Computed values

Crystal & Case & Theory & Remark & ¹¹⁵In quadrupole coupling C_Q (eQV_zz/h) [MHz] \\
\hline
amorphous In-Ga-Zn oxide (In:Ga:Zn = 3:2:1) & In atom (bonded to 5 O; 3.35 Å from the defect) at interstitial H (charge -1; as H on metal; nearest metals Ga at 1.6 Å, In at 2.3 Å, Zn at 2.7 Å, In at 2.8 Å and In at 3.3 Å) & LAK on r2SCAN geometries & such values missed their lab check, which had only other elements; a learned potential made the glass; usually not the lowest form at this charge & 244 \\